Calculated properties

Calculations on the (001) surface of CaSe2O5 in C2/c (10.7 Å film) with hybrid DFT (HSE06) yield an IP of 7.35 eV.